tetragonal MnNi2PtN (P4/mmm, #123) by DFT (r2SCAN) -> sizes of spin moments (with spin-orbit coupling, Mn) 3.21 μB, net spin moment (with spin-orbit coupling) 0.16 μB per formula unit
orthorhombic AmOS (Cmce, #64) by DFT (r2SCAN) -> sizes of spin moments (with spin-orbit coupling, Am) 5.23 μB
monoclinic Cs4UGe8O20 (P21/c, #14) by r2SCAN+U -> sizes of spin moments (with spin-orbit coupling, U) 1.56 μB, net spin moment (with spin-orbit coupling) 1.90 μB per formula unit
monoclinic KBeUS4 (P21/m, #11) by DFT (r2SCAN) -> sizes of spin moments (with spin-orbit coupling, U) 1.09 μB
rhombohedral FrGdTe2 (R-3m, #166) by r2SCAN+rVV10 -> sizes of spin moments (with spin-orbit coupling, Gd) 7.00 μB
orthorhombic HfCrAl (Imma, #74) by DFT (r2SCAN) -> sizes of spin moments (with spin-orbit coupling, Cr) 2.80 μB
trigonal NaBiMnF6 (P-31c, #163) by r2SCAN+U -> sizes of spin moments (with spin-orbit coupling, Mn) 4.26 μB
orthorhombic TiTaB (Cmcm, #63) by DFT (r2SCAN) -> sizes of spin moments (with spin-orbit coupling, Ti) 0.56 μB, net spin moment (with spin-orbit coupling) 0.88 μB per formula unit
CsKOsBr6 (C2) by r2SCAN+rVV10 -> sizes of spin moments (with spin-orbit coupling, Os) 1.14 μB
monoclinic LiUTa2N4 (P2/m, #10) by DFT (r2SCAN) -> sizes of spin moments (with spin-orbit coupling, U) 0.71 μB
Hf2MnCo (Fm-3m) by DFT (r2SCAN) -> sizes of spin moments (with spin-orbit coupling, Mn) 0.47 μB, sizes of spin moments (with spin-orbit coupling, Co) 1.15 μB
cubic WCo3 (Pm-3m, #221) by DFT (r2SCAN) -> sizes of spin moments (with spin-orbit coupling, W) 0.18 μB, sizes of spin moments (with spin-orbit coupling, Co) 0.49 μB, net spin moment (with spin-orbit coupling) 1.04 μB per formula unit
Rb3U2PuS6 (C2/m) by r2SCAN+rVV10 -> sizes of spin moments (with spin-orbit coupling, U) 2.35 μB, sizes of spin moments (with spin-orbit coupling, Pu) 4.70 μB, net spin moment (with spin-orbit coupling) 10.61 μB per formula unit
orthorhombic PuRhH5 (Immm, #71) by DFT (r2SCAN) -> sizes of spin moments (with spin-orbit coupling, Pu) 4.31 μB, net spin moment (with spin-orbit coupling) 4.88 μB per formula unit
hexagonal Y6SnSb2 (P-62m, #189) by r2SCAN+rVV10 -> sizes of spin moments (with spin-orbit coupling, Y) 0.30 μB, net spin moment (with spin-orbit coupling) 4.01 μB per formula unit
trigonal Ta2MoO6 (P-31m, #162) by r2SCAN+U -> sizes of spin moments (with spin-orbit coupling, Ta) 0.17 μB, sizes of spin moments (with spin-orbit coupling, Mo) 1.85 μB
MgTiSn4 (I4/mcm) by DFT (r2SCAN) -> sizes of spin moments (with spin-orbit coupling, Ti) 0.83 μB
CaLaFeTaO6 (Pc) by r2SCAN+U -> sizes of spin moments (with spin-orbit coupling, Fe) 3.45 μB
tetragonal GdAuSe2 (P-421m, #113) by DFT (r2SCAN) -> sizes of spin moments (with spin-orbit coupling, Gd) 6.95 μB
rhombohedral CsOsF6 (R-3m, #166) by DFT (r2SCAN) -> sizes of spin moments (with spin-orbit coupling, Os) 1.37 μB
trigonal MnPoI6 (P-31m, #162) by r2SCAN+U+rVV10 -> sizes of spin moments (with spin-orbit coupling, Mn) 4.63 μB
cubic Cu3Co3Te2O12 (I213, #199) by r2SCAN+U -> sizes of spin moments (with spin-orbit coupling, Cu) 0.68 μB, sizes of spin moments (with spin-orbit coupling, Co) 2.58 μB, net spin moment (with spin-orbit coupling) 6.00 μB per formula unit
rhombohedral BaIr2Cu (R3m, #160) by DFT (r2SCAN) -> sizes of spin moments (with spin-orbit coupling, Ir) 0.47 μB, net spin moment (with spin-orbit coupling) 0.92 μB per formula unit
hexagonal Y6CrTe2 (P-62m, #189) by r2SCAN+rVV10 -> sizes of spin moments (with spin-orbit coupling, Cr) 3.49 μB